Ba2Zn3Sn4Ge (P-4m2) / r²SCAN / intensity reflection coefficient at 450 nm 57 % / intensity reflection coefficient at 550 nm 57 % / intensity reflection coefficient at 633 nm 57 % / intensity reflection coefficient at 650 nm 58 %
TiNbZn (P4/nmm) / r²SCAN / intensity reflection coefficient at 450 nm 57 % / intensity reflection coefficient at 550 nm 57 % / intensity reflection coefficient at 633 nm 64 % / intensity reflection coefficient at 650 nm 67 %
Ti3Al5 (Pmmm) / r²SCAN / intensity reflection coefficient at 450 nm 50 % / intensity reflection coefficient at 550 nm 53 % / intensity reflection coefficient at 633 nm 55 % / intensity reflection coefficient at 650 nm 55 %
La3Pt4Al7 (C2/m) / r²SCAN / intensity reflection coefficient at 450 nm 50 % / intensity reflection coefficient at 550 nm 59 % / intensity reflection coefficient at 633 nm 62 % / intensity reflection coefficient at 650 nm 62 %